Fm-3m KBr(100) on Fmmm Rb2P3(001) by r²SCAN+rVV10 → work of separation 0.166 J/m², shortest distance across 3.57 Å, interface dipole 0.196 eV
Nb5Se4(110) covered by YB2(11-20), coincidence cell 4 by r²SCAN+rVV10 → work of separation 1.97 J/m², shortest distance across 2.18 Å, contact potential -0.708 eV
I4/mmm In(101) on P6/mmm YGa2(10-11) by r²SCAN+rVV10 → work of separation 1.50 J/m², shortest distance across 2.74 Å, contact potential -0.153 eV
SrZnF4(112) covered by NbSi2(10-11) by r²SCAN+rVV10 (remark: this method failed a lab check: work of separation) → work of separation 0.912 J/m²